Computed values

Cs2KFe(CN)6 [P21/c, no. 14] by r²SCAN → mean combined spin moment of each Fe atom and the polarization it induces 1 μ_B
Cd2Os2O7 [Fd-3m] by r²SCAN → mean combined spin moment of each Os atom and the polarization it induces 2.19 μ_B